{"compound": "Al substituting for Rh at the Σ3 (112)[1-10] symmetric tilt grain boundary in CsCl-type RhAl", "system": "one antisite atom per 0.87 nm²", "method": "DFT-r2SCAN", "remark": "not checked against measurements", "segregation energy from a substitutional site in bulk RhAl (negative if bound) (most stable site) [eV]": -1.30}
{"compound": "RhAl(110)/SiO2(0001) coincidence interface (α-quartz, O-terminated), P on Al site", "system": "one solute atom per 1.25 nm², with SiO2 strained 0.9% and -1.1% to fit a 10:6 surface-cell match at 0° rotation", "method": "DFT-r2SCAN", "remark": "not checked against measurements; an idealized interface, with no sites tried inside the SiO2; the partner has distorted", "segregation energy from a substitutional site in bulk RhAl (negative if bound) (most stable site) [eV]": -1.84}